Crystal  Space group  Theory  Bandwidth of hyperbolic dispersion [eV]  Mean interband ε″ (800–2500 nm)
Sc2MgC  P63/mmc  r2SCAN  0.00  39
Al2Ni9Hf  P4/mmm  r2SCAN  0.00  45
Ga2PtY2  C2/m  r2SCAN  0.00  34
In2Ag4MgCa  R-3m  r2SCAN  0.00  28
InAuAg2Sr  Imm2  r2SCAN  0.00  39
Fe2Al  I41/amd  r2SCAN  0.00  42
Sn2PtPd3La2  P3m1  r2SCAN  0.00  18
Ru2Mg3Y4  P2/m  r2SCAN  0.00  38
ZnGa4Sn  P6/mmm  r2SCAN  0.00  118
GaIn3Ag4Ba2  P-4m2  r2SCAN  0.00  35
ZrNi5Sb  P4/mmm  r2SCAN  0.00  46
La4AsTeSe2  P2/m  r2SCAN+rVV10  0.00  11
Zn2AuCa2  C2/m  r2SCAN  0.00  42
Ag2ZnGa  P4/mmm  r2SCAN  0.00  37
IrCoFe  I4mm  r2SCAN  0.00  34
Ga3Ir4MgCa2  P-4m2  r2SCAN  0.00  39